Simulation summary

compound & symmetry & system & method & remark & result & experiment \\
\hline
CaNb2O4 & Pbcm & - & G0W0 from r²SCAN (with r²SCAN's spin-orbit coupling added) & - & theoretical least direct gap by G0W0 with spin-orbit coupling 2.35 eV; theoretical excess of the least direct gap over the band gap by G0W0 with spin-orbit coupling 0.26 eV & - \\
B2Co9Si4(101) surface & I-42m & - & DFT-r2SCAN & - & surface energy 2.41 J/m² & - \\
luzonite-type In0.25Ga0.75As & - & temperature: 1200 & Boltzmann equation in r²SCAN+rVV10 & - & mean width of the phonons, as a share of their frequency, at 1200 K by the Boltzmann equation in r2SCAN 4.00 % & - \\
Cu2O2Pb & C2/c & - & derived from AMSET without the carriers' screening of phonons (r²SCAN's bands fitted to HSE06's, with spin-orbit coupling), and from the phonons' Boltzmann equation (r²SCAN+U) & - & peak figure of merit with electrons at 600 K for the lattice scaled from 300 K 0.167 & - \\
Ag3Se3Y & P-31m & - & DFT-HSE06 & without LO-TO splitting & highest zone-center phonon 184 cm⁻¹ & - \\
AlNi2Zn & Fm-3m & - & DFT-r2SCAN & - & bulk modulus 174 GPa & - \\
FeTi4 & I4/m & - & DFT-r2SCAN & - & density 5.29 g/cm³; energy above competing phases 42 meV/atom; cohesive energy 4.73 eV/atom; states at Fermi level 1.12 per eV per atom & - \\
HgTe & F-43m & temperature: 300 & DFT-HSE06 & without scattering by electrons & lattice thermal conductivity in its best direction at 300 K by the Boltzmann equation in HSE06 2.37 W/(m K); mean lattice thermal conductivity with one isotope of each element at 300 K by the Boltzmann equation in HSE06 2.39 W/(m K); lattice thermal conductivity along a at 300 K by the Boltzmann equation in HSE06 2.37 W/(m K); lattice thermal conductivity along b at 300 K by the Boltzmann equation in HSE06 2.37 W/(m K); lattice thermal conductivity along c at 300 K by the Boltzmann equation in HSE06 2.37 W/(m K) & thermal conductivity 2.1 W/(m K) (293 K), thermal conductivity 2 W/(m K) (sphalerite, 300 K) \\